Computed values

When aurivilliusite (Hg2IO) is calculated with r2SCAN+rVV10, the 1D u_rms(Hg) at 298 K is 0.153 Å, the 1D u_rms(O) at 298 K is 0.134 Å and the 1D u_rms(I) at 298 K is 0.165 Å.
When triclinic NiO9Se3Sr2 (P-1) is calculated with r2SCAN+U, the 1D u_rms(Sr) at 298 K is 0.101 Å, the 1D u_rms(Ni) at 298 K is 0.090 Å, the 1D u_rms(Se) at 298 K is 0.092 Å and the 1D u_rms(O) at 298 K is 0.120 Å.
When rhombohedral magnesium nitride (R-3c) is calculated with r2SCAN meta-GGA, the 1D u_rms(Mg) at 298 K is 0.072 Å and the 1D u_rms(N) at 298 K is 0.069 Å.
When orthorhombic MoO4P (Cmcm) is calculated with r2SCAN+U, the 1D u_rms(Mo) at 298 K is 0.060 Å, the 1D u_rms(P) at 298 K is 0.061 Å and the 1D u_rms(O) at 298 K is 0.081 Å.
We ran r2SCAN meta-GGA on monoclinic C2HoKO6 (C2/c) and found that its 1D u_rms(K) at 298 K is 0.132 Å, its 1D u_rms(Ho) at 298 K is 0.080 Å, its 1D u_rms(C) at 298 K is 0.096 Å and its 1D u_rms(O) at 298 K is 0.126 Å.
When 4H-tin disulfide (P6_3mc) is calculated with r2SCAN+rVV10, the 1D u_rms(Sn) at 298 K is 0.108 Å and the 1D u_rms(S) at 298 K is 0.108 Å.
When hafnium tin carbide MAX phase is calculated with r2SCAN meta-GGA, the 1D u_rms(Hf) at 298 K is 0.056 Å, the 1D u_rms(Sn) at 298 K is 0.080 Å and the 1D u_rms(C) at 298 K is 0.065 Å.
We ran r2SCAN meta-GGA on orthorhombic Ba2N3V (Cmce) and found that its 1D u_rms(Ba) at 298 K is 0.093 Å, its 1D u_rms(V) at 298 K is 0.069 Å and its 1D u_rms(N) at 298 K is 0.103 Å.
We ran r2SCAN+U on orthorhombic FeO6PdPt2 (Cmmm) and found that its 1D u_rms(Fe) at 298 K is 0.080 Å, its 1D u_rms(Pd) at 298 K is 0.056 Å, its 1D u_rms(Pt) at 298 K is 0.050 Å and its 1D u_rms(O) at 298 K is 0.068 Å.
We ran r2SCAN meta-GGA on monoclinic C2AS (P2_1) and found that its 1D u_rms(Ca) at 298 K is 0.097 Å, its 1D u_rms(Al) at 298 K is 0.071 Å, its 1D u_rms(Si) at 298 K is 0.068 Å and its 1D u_rms(O) at 298 K is 0.094 Å.
When monoclinic MnO8P2Zn2 (P2_1/c) is calculated with r2SCAN+U, the 1D u_rms(Zn) at 298 K is 0.101 Å, the 1D u_rms(Mn) at 298 K is 0.092 Å, the 1D u_rms(P) at 298 K is 0.081 Å and the 1D u_rms(O) at 298 K is 0.107 Å.
We ran r2SCAN+U on MnCrSnO6 (P42nm) and found that its 1D u_rms(Mn) at 298 K is 0.051 Å, its 1D u_rms(Cr) at 298 K is 0.054 Å, its 1D u_rms(Sn) at 298 K is 0.054 Å and its 1D u_rms(O) at 298 K is 0.069 Å.
We ran r2SCAN+U on triclinic O6Sr3V2 (P-1) and found that its 1D u_rms(Sr) at 298 K is 0.077 Å, its 1D u_rms(V) at 298 K is 0.071 Å and its 1D u_rms(O) at 298 K is 0.088 Å.
We ran r2SCAN+rVV10 on rhombohedral Rb4Sb2Zn (R-3m) and found that its 1D u_rms(Rb) at 298 K is 0.204 Å, its 1D u_rms(Zn) at 298 K is 0.166 Å and its 1D u_rms(Sb) at 298 K is 0.179 Å.
We ran r2SCAN meta-GGA on orthorhombic N3Sr3V (Cmcm) and found that its 1D u_rms(Sr) at 298 K is 0.091 Å, its 1D u_rms(V) at 298 K is 0.072 Å and its 1D u_rms(N) at 298 K is 0.097 Å.
We ran r2SCAN+U on monoclinic GaO5V2 (C2/c) and found that its 1D u_rms(Ga) at 298 K is 0.065 Å, its 1D u_rms(V) at 298 K is 0.075 Å and its 1D u_rms(O) at 298 K is 0.091 Å.
When Ga-1212 (Cu2GaO7Sr2Y) is calculated with r2SCAN meta-GGA, the 1D u_rms(Sr) at 298 K is 0.087 Å, the 1D u_rms(Y) at 298 K is 0.068 Å, the 1D u_rms(Cu) at 298 K is 0.072 Å, the 1D u_rms(Ga) at 298 K is 0.074 Å and the 1D u_rms(O) at 298 K is 0.090 Å.
When monoclinic Al2GaInO6 (C2/c) is calculated with r2SCAN meta-GGA, the 1D u_rms(In) at 298 K is 0.080 Å, the 1D u_rms(Ga) at 298 K is 0.071 Å, the 1D u_rms(Al) at 298 K is 0.066 Å and the 1D u_rms(O) at 298 K is 0.079 Å.
When orthorhombic manganese silicon nitride (Pna2_1) is calculated with r2SCAN meta-GGA, the 1D u_rms(Mn) at 298 K is 0.073 Å, the 1D u_rms(Si) at 298 K is 0.055 Å and the 1D u_rms(N) at 298 K is 0.065 Å.
When cubic ordered GaSb0.25As0.75 (P-43m) is calculated with r2SCAN+rVV10, the 1D u_rms(Ga) at 298 K is 0.096 Å, the 1D u_rms(Sb) at 298 K is 0.089 Å and the 1D u_rms(As) at 298 K is 0.088 Å.
We ran r2SCAN meta-GGA on tetragonal CeOsSi (P4/nmm) and found that its 1D u_rms(Ce) at 298 K is 0.081 Å, its 1D u_rms(Os) at 298 K is 0.069 Å and its 1D u_rms(Si) at 298 K is 0.077 Å.
We ran r2SCAN meta-GGA on rhombohedral CsH3Mg (R-3m) and found that its 1D u_rms(Cs) at 298 K is 0.128 Å, its 1D u_rms(Mg) at 298 K is 0.110 Å and its 1D u_rms(H) at 298 K is 0.169 Å.
We ran r2SCAN meta-GGA on trigonal CdSSeZn (P3m1) and found that its 1D u_rms(Cd) at 298 K is 0.127 Å, its 1D u_rms(Zn) at 298 K is 0.118 Å, its 1D u_rms(Se) at 298 K is 0.103 Å and its 1D u_rms(S) at 298 K is 0.111 Å.
When YAG (YAG) is calculated with r2SCAN meta-GGA, the 1D u_rms(Y) at 298 K is 0.059 Å, the 1D u_rms(Al) at 298 K is 0.057 Å and the 1D u_rms(O) at 298 K is 0.066 Å.